formula; space group; case; theory; average outward displacement of the defect's nearest neighbors [angstrom]; largest displacement magnitude among host-lattice atoms [angstrom]
HfZrO4; Pc; V_O (q = 0) defect (site 3 of 4), 24-atom host supercell; PBE; -0.004; 0.092